Simulation summary

[optB88-vdW] Ta-Ni compound TaNi7 (space group P-6m2, #187), copper substitutional on nickel (site 1 of 3), 1 in every 21 substituted: average DOS within approximately ±0.4 eV of the Fermi level = 1.248 states/eV per atom